Simulation summary

1. Na6Si2O7 (P2/c), on the lattice of Ag6Si2O7: HSEsol theoretical smallest direct gap 4.809 eV
2. ordered Mg$_{0.5}$Zn$_{0.5}$O (I-42d), +1.5% biaxial strain parallel to (001), zero out-of-plane strain: HSE06 mean electron mass 0.31 m_e
3. InZr$_2$N (P6$_3$/mmc): SCAN theoretical band gap 0.00 eV
4. PbBi2Ta2O9 (I4/mmm), on the lattice of BaBi2Ta2O9: PBEsol onset of strong absorption (10 per μm) 3.433 eV, reflectance at 589 nm 22.96 %, refractive index at 589 nm 2.840, extinction coefficient at 589 nm 0.000, refractive index at 193 nm 1.851, extinction coefficient at 193 nm 2.193
5. Ti$_2$In$_2$O$_7$ (C2/m), +1% biaxial strain parallel to (001): r2SCAN energy relative to the unstrained cell 1.610 meV/atom, mean in-plane stress, positive in tension 2.071 GPa
6. CdN3 (P21/c): rev-vdW-DF2 volume 15.2 Å³/atom
7. PdCo$_2$Ti$_3$Si$_3$ (Amm2): PBEsol density of states within about 0.2 eV of the Fermi level 0.825 states/eV per atom
8. ZnNiPt$_3$ (Cmcm), AFM stacking of FM (001) layers: PBEsol density of states within about 0.2 eV of the Fermi level 1.011 states/eV per atom, largest spin moment on one atom 0.433 μB, energy relative to the ferromagnetic start 11.07 meV per Ni atom